Calculated properties

Compound; Space group; Theory; Result
Ba2MgRhSn2; P4/nmm; DFT-r2SCAN; magnetic moment per atom 0.0 μ_B/atom
orthorhombic Ni3LiCs4O8; Amm2, orthorhombic; DFT-r2SCAN; enthalpy of formation -1.3 eV per atom